crystal & space group & system & theory & remark & result \\
\hline
first transition state for hydrolysis of the Si-O bond of the SiO2 cluster model Si(OH)2F-OSi(OH)3 in aqueous solution & - & 2 further explicit waters, in pure water, associative path; at this point: Si-O forms & B3LYP-D4/C-PCM & - & internuclear distance of the scissile Si–O bond to the leaving group 1.627 Å; magnitude of the unstable-mode frequency 149 cm^-1; d(Si–O) of the forming bond 2.244 Å; attack angle relative to the bond to the leaving group 86 ° \\
a-InGaZnO (In:Ga:Zn = 2:3:1) & - & O atom (bonded to 1 In and 2 Ga; 3.08 Å from the defect) at an O vacancy holding two H (charge 0; as two H on metals; the missing O was bonded to 1 In and 2 Ga; nearest metals In at 1.9 Å, Ga at 2.0 Å, Ga at 2.5 Å, Ga at 3.2 Å and Ga at 3.6 Å) & DFT (r2SCAN) & such values missed their lab check; a learned potential made the glass; includes a lasting rearrangement of the glass & ¹⁷O C_Q 4.38 MHz; η_Q 0.65 \\
Ga3AlP4 & P-43m & Re substituting for Ga, ordered alloy & DFT (r2SCAN) & the spin is unsure & m_loc(Re), q = -1, PAW-sphere projection 0.42 μ_B \\
gas-phase abstraction Pt(CH3)2(cod) + NH2 → Pt(cyclo[CH2CH2CHCHCH2CHCHCH])(CH3)2 + NH3 & - & cod: 1,5-cyclooctadiene & transition-state theory with Eckart tunneling on PBE0-D3(BJ)//ωB97X-D3(BJ) & not checked against measurements & common logarithm of the high-pressure limiting rate coefficient in cm³ molecule⁻¹ s⁻¹ at 100 °C -13.3; common logarithm of the high-pressure limiting rate coefficient in cm³ molecule⁻¹ s⁻¹ at 200 °C -13.2; common logarithm of the high-pressure limiting rate coefficient in cm³ molecule⁻¹ s⁻¹ at 300 °C -13.1; common logarithm of the high-pressure limiting rate coefficient in cm³ molecule⁻¹ s⁻¹ at 400 °C -13.1 \\
amorphous In-Zn-O with In:Zn = 1:3 & - & Zn atom (bonded to 4 O; 3.35 Å from the defect) at interstitial H (charge -1; as a hydroxyl; nearest metals Zn at 2.2 Å, Zn at 2.4 Å, Zn at 2.5 Å, Zn at 2.5 Å and Zn at 2.6 Å) & DFT (r2SCAN) & such values missed their lab check; a learned potential made the glass; it may ionize in a larger cell; metals trap two of the electrons, and in HSE06 such forms are almost never as stable as charge +1 & C_Q(⁶⁷Zn) 13.6 MHz; η_Q 0.60 \\
wurtzite GaN & - & Fe substituting for Ga complexed with interstitial Be, charge +2, Cs symmetry, local vibrational mode: the 3rd highest of 5, in a phonon gap & HSE06 at r2SCAN's lattice & its lab check passed, but had no case like this & harmonic vibrational frequency 482 cm^-1 \\
α-cristobalite SiO2(101) with 2.4 OSiMe3 and 2.4 OH per nm² & - & C atom (in a molecule with no bond to the surface; bonded to 2 H and 2 C; one of 2 alike) of intact adsorbed BuPO3H2, coverage 0.61 per nm² & HSE06 ΔSCF on r2SCAN+rVV10 geometries & its lab check passed, but had no case like this; one of several forms of this termination & C 1s binding energy (referenced to the vacuum level of the adsorbate-free surface, calibrated to one measured line) 290.14 eV \\
HfZrO4 & P-1 & Br substituting for O, chemically ordered alloy, 2i lattice site, neighbour shell of 1 Hf, 2 Zr and 1 O with mean radius 2.20 Å & DFT (r2SCAN) & - & number of unpaired electrons (q = +3) 0.0 \\
GaSb & F-43m & in tension along [221], other stresses relaxed & DFT (r2SCAN) & - & true stress at 15% tensile strain 9.27 GPa; true stress at 17.5% tensile strain 9.72 GPa; true stress at 20% tensile strain 9.79 GPa; true stress at 21.2% tensile strain 9.78 GPa; true stress at 22.5% tensile strain 9.10 GPa \\
m-HfO2 & - & La substituting for Hf complexed with interstitial Cu, spin state with total moment 1 μB for defect charge +1 and 0 μB for defect charge 0 & hybrid DFT (HSE06) & one vibration describes it poorly; the host also self-traps holes; such barriers missed their lab check, and real ones can be far lower & ΔE_b for hole capture, q = 0 (classical, from potential energy curves along the configuration coordinate) 0.22 eV; E_b (Marcus), hole capture, q = 0 0.16 eV \\
a (100) superlattice of anatase TiO2 and HfO2 & - & 2 and 2 cation planes in turn, stress-free, space group Pmna & DD-PBE0 on r2SCAN+rVV10 geometries & not checked against measurements; functionals give different space groups & calculated energy gap 4.54 eV \\
anatase TiO2 & - & Co substituting for Ti, spin state with total moment 2 μB for defect charge +1 and 1 μB for defect charge 0 & DFT (r2SCAN) & the same atoms are lower as another defect; the host also self-traps holes; such barriers missed their lab check, and real ones can be far lower & ΔE_b for hole capture, q = 0 (classical, from potential energy curves along the configuration coordinate) 0.01 eV; E_b (Marcus), hole capture, q = 0 0.02 eV \\
AlHF/Pt(111) & - & - & rev-vdW-DF2 & some starts fell apart, so it may be short-lived & shortest Al–Pt bond length between adsorbate and surface 2.51 Å; d(Al–F) in the adsorbate 1.68 Å; d(Al–H) in the adsorbate 1.59 Å \\
SiHI2(ads) on (Ni,Si)-terminated NiSi(111) with preadsorbed Ni (7.8 nm⁻²) & - & surface cell area 1.16 nm² & RPBE//rev-vdW-DF2 & the same calculation in rev-vdW-DF2 missed its lab check on clean surfaces; an adsorbate has partly split; an adsorbed state may be short-lived & formation energy w.r.t. HI(g) + SiH4(g) + H2(g) -2.82 eV \\
amorphous In-Ga-O with In:Ga = 1:5 & - & O atom (bonded to 1 In and 2 Ga; 3.90 Å from the defect) at an O vacancy holding one H (charge +1; as H on metal; the missing O was bonded to 3 Ga; nearest metals Ga at 1.5 Å, Ga at 1.9 Å, Ga at 3.4 Å, Ga at 3.6 Å and Ga at 3.6 Å) & HSE06 on r2SCAN geometries & such values missed their lab check; a learned potential made the glass; includes a lasting rearrangement of the glass & ¹⁷O C_Q 5.98 MHz \\
Si vacancy near the SiO2/Si(111) interface & - & 4.7 Å into the Si from interface 2, at a site bonded to 4 Si & HISS & one site in one model; a nearby site is lower; a lower state of another sort isn't counted; includes a wider rearrangement of the stack; its rebonding leaves an atom further out short of a bond; not converged with the cell's size; the same calculation in HSE06 missed its lab check & effective Hubbard correlation energy U of the defect at charge +1 0.39 eV \\
a-InGaZnO (In:Ga:Zn = 1:3:2) & - & Ga atom (bonded to 4 O; 3.40 Å from the defect) at an O vacancy with one H 3.9 Å away (charge -1; as H on metal; the missing O was bonded to 2 Ga and 1 Zn; the metals nearest to the vacant site are Zn at 1.2 Å, Ga at 1.8 Å, Ga at 2.2 Å, Zn at 3.1 Å and Zn at 3.6 Å) & HSE06 on r2SCAN geometries & such values missed their lab check; a learned potential made the glass; metals trap two of the electrons, and in HSE06 such forms are almost never as stable as charge +1; includes a lasting rearrangement of the glass & NQCC C_Q for Ga-71 12.1 MHz \\
one Se atom on free-standing graphene with a single C vacancy whose 3 rim atoms are replaced by N & - & at the transition state for passing through & r2SCAN+rVV10 & bonds of the sheet break open; within the noise & 3rd highest harmonic normal-mode frequency of the guest with all host atoms frozen 58 cm^-1 \\
P substituting for Si at the coincidence interface of C54 TiSi2(001) with N-terminated TiN(111) & - & one solute atom per 1.38 nm², matched at 7:19 surface cells, rotated by 4.2°, TiN strained by -3.1% and -3.6%, with a the shortest axis and c the longest & RPBE & the same calculation in r2SCAN missed its lab check; an idealized interface, with no sites tried inside the TiN; may depend strongly on the coverage; the host has moments that may be an artifact; the conductor would break within itself first; the fracture surfaces are metastable & ΔW_sep per solute atom (Rice-Wang), solute on the TiSi2 fracture surface, negative for embrittlement -1.00 eV \\
amorphous In-Zn oxide (In:Zn = 2:1) & - & random O atom, defect-free & r2SCAN with a full core hole & such values missed their lab check; a learned potential made the glass & mean O K-edge NEXAFS onset of the 10 sites having 3 In as bonded neighbours (threshold of 0.25 Mb, spectra broadened by 1 eV and calibrated to the experimental peak of ZnO) 531.32 eV; site-averaged oxygen K-edge X-ray absorption onset for the 26 atoms bound to 3 indium and 1 zinc (taken at 0.25 Mb after 1 eV broadening and calibration to the experimental peak of ZnO) 531.61 eV; mean O K-edge NEXAFS onset of the 9 sites having 4 In as bonded neighbours (threshold of 0.25 Mb, spectra broadened by 1 eV and calibrated to the experimental peak of ZnO) 531.57 eV; site-averaged oxygen K-edge X-ray absorption onset for the 4 atoms bound to 1 indium and 3 zinc (taken at 0.25 Mb after 1 eV broadening and calibration to the experimental peak of ZnO) 531.90 eV; E_centroid (O K-edge XAS, 528–548 eV, 1 eV broadening, calibrated to expt. ZnO peak, avg. of 64 sites) 538.32 eV; O K-edge absorption centroid (528–548 eV, 1 eV broadening, calibrated to the measured ZnO peak, minimum over 64 sites) 537.73 eV \\
oxidative attack of H2O2 together with HF on the Si–Si bond of the silicon model cluster SiHF2-SiH3 in water & - & 3 more explicit waters, c(etchant) = 1 mol/L, etchant preassembled, oxidation in multiple steps & PBE0-D3(BJ)/SMD//B3LYP-D4 & this method missed its lab check & free energy of activation ΔG_act (25 °C, max. rise from reactants or any prior minimum) 48.3 kJ mol⁻¹; per-bond log10 TST rate (rate in s⁻¹) for 1 M preassociated etchant at T = 25 °C 4.3 \\
H-terminated InN(0001) apart from the reaction site & - & reaction C2H5* → H* + C2H4(g) (β-hydride elimination; the group's β H atom goes to the In atom that bore the alkyl) at two neighbouring top atoms (In-C2H5 and In-H), θ_H = 0.75 ML, cell area 1.30 nm² & RPBE//r2SCAN+rVV10 & not checked against measurements & E_a,fwd, largest local-minimum-to-saddle rise 1.12 eV; E_b,rev from an intermediate state 1.01 eV; overall barrier height, largest energy difference between any state and a later, higher one, counting desorption 1.12 eV \\
perovskite BaZrO3 with 2 Sn for Zr in 8 formula units & - & one quasi-random cell, stress-free, space group Cmcm, pseudocubic axes a ≤ b ≤ c, single domain at 0 K and fixed strain & DFT (LDA) & the same calculation in r2SCAN+rVV10 missed its lab check & lowest principal value of the static dielectric constant κ 33.4; intermediate principal component of the diagonalized static dielectric tensor 36.8; static dielectric constant κ along the highest-permittivity principal axis 40.2 \\
NbB2 & P6/mmm & Al diffusion by exchange with a vacancy, substituting for Nb, as a complex with a vacant Nb site & DFT (r2SCAN) & not checked against measurements; the ideal crystal is unstable in this method; activation energies built on it missed their lab check & migration energy in the (001) plane 5.13 eV; upper limit on the migration energy for diffusion in all three dimensions 8.03 eV; highest transition-state energy among the impurity hops, referenced to the ground-state impurity–vacancy complex 1.22 eV \\